1. ZrTiZn₆ intermetallic (P6̄m2, no. 187): DFT-r2SCAN density of electronic states at ε_F 0.53 per eV per atom
2. Sr₂Cu₅Au₁₂ intermetallic (R3̄m, no. 166): DFT-r2SCAN density of electronic states at ε_F 0.27 per eV per atom
3. YIrCuGe2 (I-4m2): DFT-r2SCAN plasma frequency ω_p 4.49 eV, Fermi-surface rms average of v_F 4.25 ×10⁵ m/s, ρ_0λ product 12.8 ×10⁻¹⁶ Ω m², minimum plasma energy ħω_p 3.84 eV, maximum plasma energy ħω_p 5.55 eV, figure of merit ρλ along the optimal transport axis 8.82 ×10⁻¹⁶ Ω m²
4. MnIr₃ intermetallic (I4/mmm, no. 139): DFT-r2SCAN DOS at the Fermi level (SOC included) 0.79 per eV per atom, cohesive energy with SOC 5.85 eV atom⁻¹
5. Zn₂Fe₃CrO₈ (zinc iron chromium oxide) (R3̄m, no. 166): GW (G0W0@r2SCAN) calculated band gap 2.14 eV
6. Ce₃Pr₂NdN₆ (cerium praseodymium neodymium nitride) (C2/m, no. 12): DFT-r2SCAN plasma frequency ω_p 2.36 eV, Fermi-surface rms average of v_F 2.63 ×10⁵ m/s, ρ_0λ product 27.0 ×10⁻¹⁶ Ω m², minimum plasma energy ħω_p 1.79 eV, maximum plasma energy ħω_p 2.64 eV, figure of merit ρλ along the optimal transport axis 22.5 ×10⁻¹⁶ Ω m²
7. huntite-type erbium aluminum borate: DFT-r2SCAN (remark: 4f levels left out) band gap pressure coefficient 11.5 meV/GPa, calculated slope of E_g versus the natural logarithm of volume -2.29 eV, calculated rate of change of the minimum vertical gap with the natural logarithm of volume -2.28 eV, K 199 GPa
8. Mg₃AuZn intermetallic (Imma, no. 74): DFT-r2SCAN density of electronic states at ε_F 0.36 per eV per atom
9. Mg₃Au₂Zn₃ intermetallic (Cmcm, no. 63): DFT-r2SCAN minimum gold–zinc bond distance d_min 2.62 Å, minimum magnesium–zinc bond distance d_min 2.74 Å, minimum magnesium–gold bond distance d_min 2.79 Å
10. Pd₄Cu₃Zn intermetallic (I4/mmm, no. 139): DFT-r2SCAN shear elastic modulus 57.8 GPa, Young's modulus (Y) 156 GPa, Poisson's ratio ν 0.35, ρ 10.6 g/cm³, K 171 GPa, A^U 2.8; vs experiment: Pd4Cu3Zn (bortnikovite, tetragonal, P4/mmm): density = 11.16 g/cm³ (calculated from X-ray cell, natural mineral)
11. Y₂RuIr intermetallic (Fm3̄m, no. 225): DFT-r2SCAN CIE L* 71, a* coordinate in CIELAB color space 8, CIELAB yellow-blue coordinate b* 10, C*_ab 13
12. SrZn₂Al₄ intermetallic (Cmmm, no. 65): DFT-r2SCAN interband part of Im ε(ω) at a photon energy of 0.5 eV 51, interband part of Im ε(ω) at a photon energy of 0.75 eV 39, interband part of Im ε(ω) at a photon energy of 1 eV 37, interband part of Im ε(ω) at a photon energy of 1.25 eV 44, interband part of Im ε(ω) at a photon energy of 1.5 eV 45, interband part of Im ε(ω) at a photon energy of 2 eV 28
13. Na₄CeNp₃S₈ (sodium cerium neptunium sulfide) (R3̄m, no. 166): DFT-r2SCAN electron mass m* in the basal (ab) plane 0.48 m0, electron m* (∥ c) 0.80 m0
14. Ca₃LaAu₄ intermetallic (Im3̄m, no. 229): DFT-r2SCAN volume-normalized absorption cross section of a small nanosphere in water (400–700 nm) 38 μm²/μm³, volume-normalized absorption cross section of a small nanosphere in water (700–1350 nm) 7.1 μm²/μm³
15. In₂SiClF₅ (I4mm, no. 107): DFT-r2SCAN ΔE_hull 64 meV atom⁻¹, energy of cohesion 4.16 eV atom⁻¹, ρ 3.87 g/cm³
16. SrSn4Se6 (P1): r2SCAN+rVV10 electron DOS mass m_de 0.57 m0, CB effective density of states at 300 K 1.1e+19 cm^-3, energy separation to the next conduction band 0.72 eV, m_h* 0.48 m0, density of states effective mass of holes 0.55 m0, valence band effective density of states N_v at 300 K 1e+19 cm^-3